Computed values

InAu<sub>4</sub>Pd, (100) slab, ≈9-Å-thick layer with the outermost Au substituted by Ag, indices in the ordered crystal's lattice basis by r2SCAN meta-GGA → calculated bandgap energy 0.00 eV
ZnIr<sub>5</sub>W<sub>4</sub> (P4/mmm, no. 123) by r2SCAN meta-GGA → lattice parameter along the a axis 2.780 Å, c 18.94 Å
W<sub>2</sub>V<sub>5</sub>Ti (I4/mmm, no. 139), Sc<sub>Ti</sub> center, 1 of 4 replaced by TM → density of electronic states g(E) within roughly 0.4 eV on either side of the Fermi level 1.411 states/eV per atom
In2Ga3Al3N8 (R3m) by SevenNet-l3i5 (machine-learned potential) → enthalpy of formation -0.31 eV/atom
MoRuAl (I4mm) by r²SCAN+SOC → cell volume per atom 14.2 A^3/atom
AcCsS<sub>2</sub> (R-3m, no. 166) by HSE06 hybrid DFT → cell volume per atom 35.1 A^3/atom
Ta2Nb5Rh (I4/mmm) by HSE06 hybrid DFT → density of electronic states g(E) within roughly 0.4 eV on either side of the Fermi level 0.643 states/eV per atom
Al<sub>5</sub>CuCo (11-20) (R3m, no. 160), 7.0 Å thin film by optPBE-vdW → density of electronic states g(E) within roughly 0.2 eV on either side of the Fermi level 0.542 states/eV per atom, spin polarization near E<sub>F</sub> -16.82 %, maximum local spin moment 1.247 μ_B